DFT results

r²SCAN+U predicts that KCeCdCl₆ (space group No. 163) has a magnetisation of 0.040 T.